DFT results

| crystal | symmetry | functional | formation energy per atom [eV/atom] |
|---|---|---|---|
| TlGaTe<sub>2</sub> (thallium gallium telluride) | No. 140 | BLYP | -0.40 |